First-principles data

ZnSiN₂ (space group P6̄m2, #187) was studied in r2SCAN+D3(BJ), where its cell length a equals 3.121 angstrom, its c-axis length equals 5.402 angstrom, its D_calc equals 4.426 g/cm³, its average nearest-neighbor distance equals 1.802 angstrom, its d_min(N–first shell) equals 1.802 angstrom and its longest N–neighbour distance in the first coordination sphere equals 1.802 angstrom.
Within PBE, In₃AsSb₂ (space group Imm2, #44) (-0.75% [100] uniaxial strain) is found to have a cell length a of 4.563 angstrom, a b-axis length of 13.77 angstrom, a c-axis length of 6.489 angstrom, a D_calc of 5.398 g/cm³, an average nearest-neighbor distance of 2.745 angstrom and a d_min(In–first shell) of 2.684 angstrom.
ZrTi3Si8 (space group C222) (+0.5% biaxial strain in the (001) plane) was studied in PBE, where its cell length a equals 8.435 angstrom, its b-axis length equals 8.723 angstrom, its c-axis length equals 4.874 angstrom, its D_calc equals 4.255 g/cm³, its average nearest-neighbor distance equals 2.568 angstrom and its d_min(Ti–first shell) equals 2.555 angstrom.
Within PBE, AlMo₆Si (space group Pm3̄, #200) is found to have a cell length a of 4.934 angstrom, a D_calc of 8.721 g/cm³ and an average nearest-neighbor distance of 2.525 angstrom.
PtHfSe₃Te (space group P3m1, #156) (+1% biaxial strain parallel to (0001)) was studied in PBE+D3(BJ), where its cell length a equals 3.829 angstrom, its c-axis length equals 11.30 angstrom, its D_calc equals 8.540 g/cm³, its average nearest-neighbor distance equals 2.639 angstrom, its d_min(Te–first shell) equals 2.630 angstrom and its longest Te–neighbour distance in the first coordination sphere equals 2.630 angstrom.
Within PBEsol, HgCd₃S₂Se₂ (space group Pmm2, #25) (-0.75% biaxial strain parallel to (100)) is found to have a cell length a of 4.254 angstrom, a b-axis length of 4.191 angstrom, a c-axis length of 11.81 angstrom, a D_calc of 5.995 g/cm³, an average nearest-neighbor distance of 2.562 angstrom and a d_min(Hg–first shell) of 2.554 angstrom.
α-Si₃N₄ (-1.2% biaxial strain parallel to (0001)) was studied in PBE, where its cell length a equals 7.716 angstrom, its c-axis length equals 5.699 angstrom, its D_calc equals 3.171 g/cm³, its average nearest-neighbor distance equals 1.731 angstrom, its d_min(Si–first shell) equals 1.727 angstrom and its longest Si–neighbour distance in the first coordination sphere equals 1.755 angstrom. When unstrained Si3N4 (α hexagonal, P31c) is measured, the density is 3.18 g/cm³ (theoretical density). When unstrained Si3N4 (α, P31c) is measured, a = 7.75, c = 5.618 Å.
Within PBEsol, InCu7O4 (space group P2/m) (at 2 GPa) is found to have a cell length a of 4.221 angstrom, a b-axis length of 5.677 angstrom, a c-axis length of 6.884 angstrom, a D_calc of 6.405 g/cm³, an average nearest-neighbor distance of 1.881 angstrom and a d_min(O–first shell) of 1.824 angstrom.
Within PBE, L10 FeNi (space group P4/mmm, #123) is found to have a cell length a of 2.515 angstrom, a c-axis length of 3.575 angstrom, a D_calc of 8.409 g/cm³ and an average nearest-neighbor distance of 2.515 angstrom. Experimentally, FeNi (P4/mmm) has a = 2.533, c = 3.582 Å (tetrataenite, X-ray diffraction). Experimentally, FeNi (tetrataenite, P4/mmm) has a density of 8.275 g/cm³ (calculated from cell).
Within PBEsol, NiTiSi₂ (space group P4/mmm, #123) (-3% biaxial strain parallel to (001)) is found to have a cell length a of 3.662 angstrom, a c-axis length of 3.590 angstrom, a D_calc of 5.613 g/cm³, an average nearest-neighbor distance of 2.564 angstrom, a d_min(Ti–first shell) of 2.564 angstrom and a longest Ti–neighbour distance in the first coordination sphere of 2.589 angstrom.
In3As2Sb (space group Cm) was studied in r2SCAN, where its cell length a equals 22.99 angstrom, its b-axis length equals 4.439 angstrom, its c-axis length equals 7.654 angstrom, its D_calc equals 5.549 g/cm³ and its average nearest-neighbor distance equals 2.674 angstrom.
Within LDA, TiZrGe₂ (space group Amm2, #38) (+2% biaxial strain parallel to (001)) is found to have a cell length a of 7.582 angstrom, a b-axis length of 3.854 angstrom, a c-axis length of 4.610 angstrom, a D_calc of 7.010 g/cm³, an average nearest-neighbor distance of 2.668 angstrom and a d_min(Zr–first shell) of 2.780 angstrom.
Ruddlesden-Popper Sr2SnO4 (space group I4/mmm) (+0.8% biaxial strain in the (110) plane) was studied in r2SCAN, where its cell length a equals 4.067 angstrom, its c-axis length equals 12.76 angstrom, its D_calc equals 5.635 g/cm³, its average nearest-neighbor distance equals 2.160 angstrom, its d_min(Sn–first shell) equals 2.033 angstrom and its longest Sn–neighbour distance in the first coordination sphere equals 2.076 angstrom. In experiments on unstrained Sr2SnO4 (K2MgF4 type, I4/mmm), a = 4.037, c = 12.53 Å.
Within PBEsol, In₅P₂As₃ (space group R3m, #160) is found to have a cell length a of 4.244 angstrom, a c-axis length of 51.98 angstrom, a D_calc of 5.288 g/cm³ and an average nearest-neighbor distance of 2.585 angstrom.
Within r2SCAN, S (space group P3121) (remark: doubtful) is found to have a cell length a of 4.601 angstrom.
Within PBE, SiO2 (space group P6222) (+1.5% biaxial strain in the (11-20) plane) is found to have a cell length a of 5.169 angstrom, a c-axis length of 5.697 angstrom, a D_calc of 2.306 g/cm³, an average nearest-neighbor distance of 1.637 angstrom, a d_min(O–first shell) of 1.635 angstrom and a longest O–neighbour distance in the first coordination sphere of 1.640 angstrom. In experiments on unstrained SiO2 (high quartz (hexagonal), P6222), a = 5.01, c = 5.47 Å (high-temperature form). In experiments on unstrained SiO2 (β-quartz, P6222), the density is 2.533 g/cm³.